Calculated properties

The etch step (*Ge)2(*GeH)GeBr + HCl(g) → (*Ge)2GeBrCl + *GeH2 (HCl breaking the Ge-Ge dimer bond) on (2×1)-reconstructed Ge(100) surface with each dimer atom capped by a single H (in-plane cell area of 1.28 nm²) was studied in rev-vdW-DF2//r2SCAN+rVV10 (remark: not checked against measurements), where its adsorption energy E_ads before reaction (negative = exothermic) equals -0.27 eV, its relative energy of the product (separated reactants = 0) equals 0.08 eV and its net energy change from non-interacting reactants to product at the preferred site among those tested equals -0.33 eV.
Within HSE06-D3(BJ)//r2SCAN+rVV10 with a CCSD(T) cluster correction, the etch step (*O)SiF3 + HF(g) → *OH + SiF4(g) (HF breaking the last Si-O back bond; once the site has reacted with 3 HF) on bare α-quartz SiO2(0001), closed by siloxane bridges (1.44 nm² cell) (remark: not checked against measurements) is found to have an adsorption energy E_ads before reaction (negative = exothermic) of -0.20 eV, an E(separated products) − E(separated reactants) of -0.13 eV, an E(adsorbed products) − E(separated reactants) of -0.43 eV and a desorption energy E_des of the volatile product of 0.30 eV.
The reaction O-H* + W(NtBu)2(NMe2)2 → O-W(NtBu)2(NMe2)* + HNMe2 (first ligand exchange) on hydroxylated monoclinic HfO2(-111) with 2.3 terminal and 2.3 bridging OH/nm² (surface supercell of 1.31 nm²) was studied in ωB97M-V//r2SCAN+rVV10 (remark: not checked against measurements), where its E_ads before reaction (negative = bound) equals -2.19 eV, its energy of reaction between isolated reactants and isolated products equals -0.95 eV, its reaction energy ΔE, separated reactants → separated products, at the most favorable site found equals -2.87 eV, its reaction energy to the adsorbed product state, referenced to the separated reactants, before desorption equals -1.98 eV and its desorption energy of the gas-phase product equals 1.04 eV.
Within rev-vdW-DF2//r2SCAN+rVV10, the etch step (*N)Si(OH)3 + H2O(g) → *NH + Si(OH)4(g) (H2O breaking the last Si-N back bond, with a neighbouring group of the surface as the proton's relay; once the site has reacted with 2 H2O) on β-Si3N4(0001) with 6.0 OH and 6.0 NH per nm² (1.50 nm² cell) (remark: not checked against measurements; the reference surface relaxed to a lower form; the surface is metastable, as it has a lower form) is found to have an adsorption energy E_ads before reaction (negative = exothermic) of -0.62 eV, an E(separated products) − E(separated reactants) of 0.30 eV, a reaction energy ΔE at the most favourable site found (isolated reactants to isolated products) of -0.02 eV and an E(adsorbed products) − E(separated reactants) of -0.69 eV.
Within r2SCAN+rVV10, the reaction Al(CH3)3(g) → Al(CH3)2* + CH3* (dissociative adsorption; Al(CH3)2 goes to the Si rest atom and CH3 to the Si adatom) at an adatom and the nearest rest atom (bare Si and bare Si) on clean Si(111)-2×2 adatom surface (surface supercell of 1.54 nm²) (remark: not checked against measurements) is found to have an E_ads before reaction (negative = bound) of -1.15 eV and a product energy referenced to the separated reactants of -2.32 eV.
The reaction Si2H6(g) → SiH3* + SiH3* (dissociative adsorption) at two atoms of one trimer (bare As and bare As) on clean (111)B surface of InAs with 2×2 reconstruction (surface supercell of 1.92 nm²) was studied in HSE06-D3(BJ)//r2SCAN+rVV10 (remark: not checked against measurements), where its E_ads before reaction (negative = bound) equals -0.64 eV and its product energy referenced to the separated reactants equals -0.88 eV.
Within r2SCAN+rVV10, the reaction HCl(g) → Cl* + H* (dissociative adsorption) at two atoms of one trimer (bare As and bare As) on clean (111)B surface of GaAs with 2×2 reconstruction (surface supercell of 1.66 nm²) (remark: not checked against measurements) is found to have an E_ads before reaction (negative = bound) of -0.33 eV, a product energy referenced to the separated reactants of 1.02 eV and a product energy referenced to the separated reactants, at the energetically preferred site found of 1.02 eV.